{"formula": "CHC(CH)O + O → CHC(C)O + OH reaction with all species adsorbed on Ru(10-15)", "xc": "rev-vdW-DF2", "remark": "this method missed its lab check", "ΔE‡ from the separately adsorbed reactants [eV]": 1.58}
{"formula": "MoO2I2 + H → MoO2I + HI reaction with all species adsorbed on Mo(321)", "xc": "optB88-vdW//rev-vdW-DF2", "remark": "the same calculation in rev-vdW-DF2 missed its lab check; only an estimate, as no saddle converged; the top lies below the separated reactants or products", "ΔE‡ from the separately adsorbed reactants [eV]": 2.10}